DFT results

With rVV10, we obtain for a two-dimensional structure of CaSb2F12 (P-1) (2 monolayers) an E_vac − E_VBM of 10.81 eV.
With HISS+SOC, we obtain for a sheet of Ag2HfCl6 (P-31m) (2 layers) an E_vac − E_VBM of 8.50 eV.
Calculations on a (1 0 0) slab of BeHg3Te4 (I-42m) (9.4 Å thick film) with PBEsol yield an E_vac − E_VBM of 5.38 eV.
With HISS+SOC, we obtain for a (0 1 0) slab of ordered Mg0.5Cd0.5Se (Cm) (4.3 Å thick film) an E_vac − E_VBM of 6.97 eV.
With PBEsol, we obtain for the (100) surface of AgHg2BSe4 (I-4) (14.4 Å film) an E_vac − E_VBM of 5.43 eV.
Calculations on a (1 0 0) slab of Ba2CdP2 (Cmc21) (4.4 Å thick film) with r2SCAN yield an E_vac − E_VBM of 2.48 eV.
Calculations on a Cl dopant on a Br site in a sheet of ZrS2Br2 (doped with 3.57% chlorine) with HISS (remark: doubtful: the result may have an error that comes from the set-up or the analysis) yield an E_vac − E_VBM of 7.17 eV.
Calculations on the (110) surface of NaCaCoH6 (F-43m) (9.8 Å film) with HSEsol yield an E_vac − E_VBM of 6.42 eV.
Calculations on the (001) surface of BeP2 (P21/c) (3.4 Å film) with r2SCAN yield an E_vac − E_VBM of 5.60 eV.
With HSE06, we obtain for a (11-20) slab of CaRu2O6 (P-31m) (5.2 Å thick film) an E_vac − E_VBM of 5.33 eV.
With MVS, we obtain for the (001) surface of MgBi2O6 (P42/mnm) (9.8 Å film) an E_vac − E_VBM of 7.05 eV.
Calculations on a two-dimensional structure of NaSnBr3 (Cmc21) (2 monolayers) with HSE06 yield an E_vac − E_VBM of 6.79 eV.
Calculations on the (001) surface of Sr2SnS3 (C2/c) (4.0 Å film) with r2SCAN yield an E_vac − E_VBM of 3.89 eV.
Calculations on a (11-20) slab of GaAl3N3As (P3m1) (4.9 Å thick film) with r2SCAN yield an E_vac − E_VBM of 5.00 eV.
Calculations on a (11-20) slab of RbCeSe2 (R-3m) (4.3 Å thick film) with MS1 yield an E_vac − E_VBM of 3.42 eV.
With r2SCAN, we obtain for a slab model of the (010) surface of Sr2Zn3O5 (about 8 Å thick, orientation given in the ordered crystal's axes, with magnesium in place of the outermost zinc) an E_vac − E_VBM of 4.38 eV.